With transition-state theory with Eckart tunneling on PBE0-D3(BJ)//ωB97X-D3(BJ), we obtain for the gas-phase oxidative addition Ru(dmbd)(CO)2 + H2 → RuH2(dmbd)(CO)2 (dmbd: 2,3-dimethylbutadiene) (remark: the same calculation in ωB97M-V missed its lab check on rates; in ωB97M-V at 300 °C it's limited by collisions, so only an upper bound; a lower saddle may exist; overstated, as the saddle lies below the reactants; may be far slower at low pressure) a log10 k_HPL at 100 °C (k in cm³/molecule/s) of -8.8, a log10 k_HPL at 200 °C (k in cm³/molecule/s) of -8.8, a log10 k_HPL at 300 °C (k in cm³/molecule/s) of -9.0 and a log10 k_HPL at 400 °C (k in cm³/molecule/s) of -9.3.

Calculations on the reaction AlCl* → Al* + Cl* on Mo(321) with RPBE//rev-vdW-DF2 yield a barrier height from the adsorbed reactant to the transition state of 0.07 eV and a TS energy vs. gas-phase reactant of -2.93 eV.

Calculations on the aqueous cleavage of the Ti-N bond of Ti(NH2)3-NHTi(NH2)3 (a cluster model of a nitrogen-rich nitride of Ti) by H3PO4 (3 further explicit waters, etchant at 1 mol/L, a path on which the metal first binds the new group) with LC-ωPBE-D3(BJ)/SMD//B3LYP-D4 (remark: this method missed its lab check; the change with temperature is unreliable; rough, as its top isn't a saddle; the metal has fewer neighbors than in many solids, so may react far more easily than its film; the metal may hold too few waters; ωB97M-V's barriers on metals are below measured ones; forms with a further bridge, which can be much lower, were left out) yield a log10 of the Eyring rate constant per bond (s⁻¹) at 80 °C and 1 M etchant of 4.8 and a log10 of the Eyring rate constant per bond (s⁻¹) at 160 °C and 1 M etchant of 6.3.

Calculations on a Zn atom (bonded to 4 O; 2.60 Å from the defect) at interstitial H (charge -1; as a hydroxyl; nearest metals Zn at 2.3 Å, Ga at 2.3 Å, Zn at 2.6 Å, Zn at 2.7 Å and In at 2.7 Å) in amorphous mixed oxide of indium, gallium and zinc in the atomic proportions 4:2:3 with HSE06 on r2SCAN geometries (remark: such values missed their lab check; a learned potential made the glass; metals trap two of the electrons, and in HSE06 such forms are almost never as stable as charge +1) yield a QCC C_Q for Zn-67 of -26.8 MHz.

With r2SCAN with semicore states, we obtain for an O atom (bonded to 1 In, 1 Ga and 2 Zn at 1.89 to 2.16 Å) in melt-quenched amorphous InGaZnO4 (quench rate 3 K/ps) (no defects, quench #4) (remark: such values missed their lab check; a learned potential made the glass) a C_Q(¹⁷O) of -2.62 MHz.

With r²SCAN, we obtain for a Ga atom (bonded to 4 O; 3.56 Å from the defect) at an O vacancy holding one H (charge -1; as H on metal; the missing O was bonded to 2 In and 1 Ga; nearest metals In at 2.0 Å, In at 2.3 Å, Ga at 2.4 Å, Ga at 3.0 Å and Zn at 3.5 Å) in amorphous mixed oxide of indium, gallium and zinc in the atomic proportions 3:1:2 (remark: such values missed their lab check; a learned potential made the glass; metals trap two of the electrons, and in HSE06 such forms are almost never as stable as charge +1) a C_Q(⁷¹Ga) of 22.3 MHz and an asymmetry parameter η of the electric field gradient tensor of 0.28.

With PBEsol on rescaled r2SCAN geometries, we obtain for tungsten disilicide (WSi2) (space group I4/mmm, tetragonal) (remark: not checked against measurements) a bulk ballistic conductance per unit area along [1-1-1] at 300 K of 0.168 ×10¹⁵ S/m².

With HSE, we obtain for O-deficient site (V_O) with added N close to the a-Al2O3/a-In3GaZn2O8 interface (within non-crystalline Al2O3, 5.2 Å from interface no. 1) (remark: one site in one model) a total spin moment in charge state 0 of 1 Bohr magnetons, a d(N–Al), shortest bond of the N atom, q = 0 of 1.872 Å, an IAO charge of the N atom, charge state 0 of -0.77 e and a largest Hirshfeld atomic magnetic moment, on N, in charge state 0 of 0.71 Bohr magnetons.

Calculations on the Sc_Si defect in α-quartz silica (space group P3_221, trigonal) (in the q = -1 charge state) with r²SCAN (remark: such values missed their lab check) yield an initial-state O 1s core-level binding-energy shift relative to the perfect crystal, averaged over 4 atoms 1.9 Å from the defect center of -2.26 eV, an oxygen 1s initial-state core-level shift (CLS) in binding energy with respect to the pristine crystal, for the one atom with the lower value among 2 inequivalent types 3.5 Å from the center of the defect of -0.84 eV, an oxygen 1s initial-state chemical shift in binding energy, referenced to the perfect lattice and averaged over the 2 atoms in the higher-valued of 2 distinct sets lying 3.5 Å from the centre of the defect of -0.66 eV, an initial-state O 1s core-level binding energy shift relative to the pristine crystal, averaged over 2 atoms at 3.6 Å from the defect center (lower value of 2 inequivalent site types at that distance) of -0.91 eV, an initial-state chemical shift of the oxygen 1s binding energy, referenced to the perfect lattice, for the atom with the higher value of 2 distinct kinds lying 3.6 Å from the centre of the defect of -0.84 eV and an O 1s initial-state CLS (binding-energy scale, perfect-crystal reference) of one atom at a distance of 4.0 Å from the defect centre of -0.69 eV.

With DD-r2SCAN, we obtain for the V_Zr defect in monoclinic zirconia (space group P2_1/c, monoclinic) (spin magnetic moments of 0 and 1 μB in charge states -2 and -3, respectively, metastable in charge state -2) (remark: one charge is never the lowest (negative U)) a configuration coordinate displacement ΔQ for the -2/-3 transition of 5.47 amu^½ Å and a peak atomic displacement for the -2/-3 charge-state pair of 0.96 Å.

With r2SCAN with HSE06 band edges, we obtain for the C_Al defect in YAG (YAG) (space group Ia-3d, cubic) (24d Wyckoff site with 4 oxygen neighbors, average site–O distance 1.77 Å) (remark: a further charge may be stable; this method missed its lab check) a highest stable defect charge state of 1 e and a lowest stable defect charge state of -1 e.

Calculations on Ga-doped tetragonal (P42/nmc) ZrO2 with Ga on 6.25% of cation sites and compensating vacancies on 1.56% of O sites (coherent with the (111) plane of the polar phase at -2% biaxial strain, in its own most stable orientation, one SQS supercell (Zr30Ga2O63)) with r²SCAN (remark: not checked against measurements; the tetragonal cell is distorted, and is tetragonal only on average) yield a calculated E_g (counting any defect levels) of 4.30 eV.

Calculations on RuSb (space group Pnma, orthorhombic) with HSE (remark: not checked against measurements; this method has a lower state, which isn't used) yield a ballistic conductance per unit area across the (001) plane of 0.501 ×10¹⁵ S/m², a ballistic conductance per unit area across the (100) plane of 0.503 ×10¹⁵ S/m², a ballistic conductance per unit area across the (010) plane of 0.653 ×10¹⁵ S/m², a ballistic conductance per unit area across the (110) plane of 0.635 ×10¹⁵ S/m², a ballistic conductance per unit area across the (101) plane of 0.472 ×10¹⁵ S/m² and a ballistic conductance per unit area across the (011) plane of 0.652 ×10¹⁵ S/m².

With r2SCAN+rVV10, we obtain for an inhibitor layer of ethanol (bound by EtOH → C2H5O* + ½ H2) on clean Cu(111) (0.7 molecules per nm² in a 1.48 nm² surface cell) a fraction of the surface shadowed by the molecules' van der Waals spheres of 0.12, a diameter of the largest gap in the layer of 10.1 Å and a mean vertical distance from the surface to the molecules' topmost atoms of 4.3 Å.

With RPBE//r2SCAN+rVV10, we obtain for the etch step CH2F2(g) → CH2F (on 1 Mg and 1 O) + F (on 1 Mg) (CH2F2 breaking its C-F bond) on bare MgO(100) (1.41 nm² cell) (remark: not checked against measurements) an energy of adsorption before reaction (negative = favourable) of 0.15 eV and an energy of reaction (infinitely separated reactants to product) of 0.04 eV.

Calculations on LaZnGa (space group P6_3/mmc, hexagonal) (r2SCAN lattice parameters and atomic positions) with r2SCAN + Boltzmann transport with a constant relaxation time (remark: this method missed its lab check on Hall coefficients for a constant mean free path; the mean Hall coefficient's sign depends on the scattering that is assumed) yield an ordinary low-field Hall coefficient R_H for B ∥ a at 295 K (negative for electrons) of 1.63 ×10⁻¹⁰ m³/C, a low-field ordinary Hall coefficient R_H at 295 K for B ∥ c of 9.82 ×10⁻¹⁰ m³/C and a direction-averaged initial slope dρ_H/dB of the ordinary Hall resistivity at 295 K (negative if electron-like) of 4.36 ×10⁻¹⁰ m³/C.

Calculations on an In atom (neighbours O at 2.06, 2.08, 2.19 and 2.43 Å; nearest metal Zn at 3.11 Å; 2.04 Å from the defect) with the most spin in its sphere at an O vacancy (charge +1; the missing O was bonded to 1 In and 2 Zn; nearest metals Zn at 1.9 Å, In at 2.0 Å, Zn at 2.4 Å, Zn at 2.8 Å and In at 3.4 Å) in amorphous mixed oxide of indium, gallium and zinc in the atomic proportions 1:1:2 with LAK on r2SCAN geometries (remark: a learned potential made the glass; this form is never the stable one in HSE06) yield a local s spin magnetization inside the PAW sphere of 0.091 electrons, an α minus β p-electron population in the atom's PAW sphere of 0.074 electrons and a local d spin magnetization in the PAW sphere of 0.003 electrons.

With PBEsol on r2SCAN+rVV10 geometries, we obtain for LaScO3 crystallized in a perovskite lattice ((110)-oriented film under +2% biaxial strain, Pnma phase, pseudocubic axes with a ≤ b) (remark: not checked against measurements) an a-axis Born effective charge averaged over the O atoms of -2.80 e, an avg. O Born effective charge (BEC, bb component) of -2.80 e and an average c-axis Born charge of oxygen of -2.65 e.

Calculations on O-deficient t-ZrO2 (P42/nmc) with 1.56% of O sites vacant and uncompensated (coherent with the polar phase's (111) plane at -2% biaxial strain, in its own energetically preferred orientation, Zr32O63 simulation cell) with HSE06 on r2SCAN+rVV10 geometries (remark: not checked against measurements) yield a calculated E_g (counting any defect levels) of 2.21 eV.

Calculations on the aqueous cleavage of the Si-C bond of Si(OH)3-CH=CH2 (a cluster model of a low-k film, as made or after a plasma) by OH⁻ (associative pathway, 3 additional explicit waters, etchant concentration 1 mol/L) with ωB97M-V/SMD//B3LYP-D4 (remark: this method missed its lab check; B3LYP-D4 and ωB97M-V disagree, so the saddle may be misplaced) yield an in vacuo electronic energy contribution to the free energy of activation at 25 °C of 65.0 kJ mol⁻¹, a continuum solvation correction ΔΔG_solv to the free-energy barrier at 25 °C of 42.4 kJ mol⁻¹, a ZPE correction to the activation free energy at 25 °C of -3.1 kJ mol⁻¹, a thermal correction to ΔH‡ at 25 °C (ZPE not included) of -1.8 kJ mol⁻¹ and an activation entropy term −TΔS‡ at 25 °C of 4.2 kJ mol⁻¹.

With ωB97X-D3(BJ), we obtain for the reactant complex of the gas-phase ligand exchange Rh(C2H4)2(acac) + AlH3 → RhH(C2H4)2 + AlH2(acac) (singlet; acac: acetylacetonate) a d(Rh–O) for the bond broken by the reaction of 2.15 Å, a Mayer bond order of the Rh–O bond broken in the reaction of 0.58, a d(Al–H) for the bond broken by the reaction of 1.65 Å, a Mayer bond order of the Al–H bond broken in the reaction of 0.69, a Rh–H separation for the bond created by the reaction of 1.90 Å and a Rh-H Mayer bond order (bond formed by the reaction) of 0.27.

With HSE, we obtain for an O vacancy with 2 N in place of 2 O beside it near the interface of amorphous Al2O3 on amorphous InGaZn4O7 (0.2 Å into the amorphous Al2O3 from interface 1) (remark: one site in one model; this method missed its lab check) a 14N isotropic hyperfine interaction at the main spin-bearing atom, charge state +4 of 29.6 MHz.

With r2SCAN on r2SCAN+rVV10 geometries, we obtain for phosphorus-doped 2H-WS2 (P63/mmc) at a doping level of 7.7×10²⁰ atoms/cm³ (2.08% S-site substitution) (layered crystal in bulk form, neutral dopant superlattice, r2SCAN+rVV10 cell parameters of the undoped host, SOC excluded) (remark: the same calculation in HSE06 missed its lab check) a calculated dopant-induced band-gap change ΔE_g between host-derived band edges of -0.073 eV.

Calculations on breakdown of CHCHCH already adsorbed on Al/Rh-terminated RhAl(110) into C2H2* and CH* with rev-vdW-DF2 (remark: the saddle has no imaginary mode on a rigid slab; the barrier may be too low, as DFT didn't follow the whole path) yield a C···C distance in the TS, breaking bond of 2.36 Å, a net Bader charge on the adsorbate in the activated complex of -1.74 e and a ZPVE correction to the forward barrier height of -0.10 eV.